Simulation summary

crystal & symmetry & system & functional & remark & result \\
\hline
Pt_6 cluster on 1L-MoS$_{2}$ & - & lowest form found, unreacted with the surface & PBEsol & the same calculation in r2SCAN+rVV10 missed its lab check & binding energy per atom against isolated adatoms (positive if bound) 0.89 eV; energy to detach one atom as an isolated adatom 1.43 eV; energy per atom relative to the bulk metal 1.92 eV; energy to split into adsorbed clusters of 4 and 2 atoms 2.18 eV; energy to split into adsorbed clusters of 3 and 3 atoms 3.04 eV \\
S-for-Ni substitution at the Σ7 (321)[$\bar{1}$11] STGB of CsCl-type NiAl & - & one solute atom per 0.92 nm² & RPBE & not checked against measurements & Rice-Wang change in the work of separation per solute atom (negative if embrittling) (solute at its most stable site on either fracture surface) -2.14 eV \\
bare AlN(10-10) & - & N atom (in C4H12NSi; bonded to 2 C and Si, and to Al of the surface) of reacted SiMe2(NMe2)2 (split into C4H12NSi (on Al and N) and C2H6N (on Al)), coverage 1.08 per nm² & PBEsol ΔSCF on r2SCAN+rVV10 geometries & not checked against measurements; other products may be lower & core-level N 1s binding-energy shift (relative to N bonded to 2 C and Si in gaseous SiMe2(NMe2)2) 0.88 eV \\
aluminum antimonide & F$\bar{4}$3m, cubic & (111) coherent twin boundary, a rotation twin, under 2% compressive biaxial strain in the plane & r²SCAN & - & expansion normal to the fault 0.007 Å; step in an electron's potential energy across the fault (going towards the cation face) -0.001 eV \\
gas-phase dissociative ionization e⁻ + CH2FCH=CH2 → CH2FCHCH⁺ (rearranged) + H + 2 e⁻ & - & parent molecule: 3-fluoropropene & r2SCAN-D4//ωB97X-D3(BJ) & - & thermochemical threshold energy at 0 K 12.49 eV \\
monoclinic (P21/c) ZrO2 with Se on 6.25% of the anion sites & - & stress-free, Zr32O60Se4 cell & HSE06 & not checked against measurements & shortest edge of the pseudocubic cell 5.257 Å; middle edge of the pseudocubic cell 5.282 Å; longest edge of the pseudocubic cell 5.285 Å \\
Si substituting for Ti at the asymmetric 82° grain boundary (-1 3 -2)/(-1 0 1) in C54 TiSi2 & - & lowest arrangement found, 4.97 antisite atoms per nm², with a the shortest axis and c the longest & PBEsol + Landauer transport & the same calculation in r2SCAN missed its lab check on pure metals' clean boundaries & specific resistance 2.52 fΩ m²; mean electron reflection probability (incident from the (-1 3 -2) grain) 61.2 %; mean electron reflection probability (incident from the (-1 0 1) grain) 62.1 %; Landauer conductance per area 0.2442 ×10¹⁵ S/m² \\
m-hafnium dioxide & - & Mo substituting for Hf ($\mathrm{Mo_{Hf}}$), charge -1, spin 3/2, about C1 symmetry, nucleus: O with 3 Hf at 2.12 to 2.24 Å and 1 Mo at 2.23 Å, 2.23 Å from the atom with the most spin & r2SCAN on HSE06 geometries & - & quadrupole coupling eQVzz/h of ¹⁷O -0.80 MHz; net spin on the atom (in its Voronoi cell) 0.063 electrons \\